Simulation summary

| compound | symmetry | system | functional | result |
|---|---|---|---|---|
| AgAlTe2 | I-42d | -1.5% uniaxial strain along [100] | PET-OMAD-S (machine-learned potential) | E_strain 0.619 meV/atom; stress along the uniaxial loading direction (positive for tension) -0.447 GPa |
| arsenopyrite iron arsenic sulfide | - | +2.25% shear strain between [100] and [010] | PET-MAD-S 1.6 (machine-learned potential) | E_strain 2.672 meV/atom; shear stress τ 2.694 GPa |
| AlBNP | #187 | -4.5% uniaxial strain along [11-20], other dimensions held | PBE+D3(BJ) | E_strain 42.47 meV/atom; stress along the uniaxial loading direction (positive for tension) -22.17 GPa |
| ordered BiSbS0.5Te2.5 | #6 | +3% uniaxial strain along [100] | PBE+D3(BJ) | E_strain 4.097 meV/atom; stress along the uniaxial loading direction (positive for tension) 1.402 GPa |
| ordered Sn0.2Si0.8 | #160 | +0.75% biaxial strain in the (0001) plane | r²SCAN | E_strain 1.472 meV/atom; average in-plane normal stress (+ tensile, − compressive) 1.361 GPa |
| Ag3Au3Cu2 | #115 | -3% biaxial strain in the (001) plane | PBE | E_strain 12.09 meV/atom; average in-plane normal stress (+ tensile, − compressive) -3.970 GPa |
| BiKTe2 | #166 | +1.6% biaxial strain in the (0001) plane | PBE | E_strain 2.773 meV/atom; average in-plane normal stress (+ tensile, − compressive) 0.718 GPa |
| TiBr3 | - | sheet, -1.5% uniaxial strain along a shortest lattice vector | PET-OMat-S (machine-learned potential) | E_strain 0.551 meV/atom; 2D uniaxial stress σ (positive in tension) -0.277 N/m |